1. (001)-oriented Sc2MoO6 surface (P42/mnm), 9.3 Å film: HISS (remark: doubtful: it includes the strain energy of another functional's geometry) specific surface energy 1.5 J/m²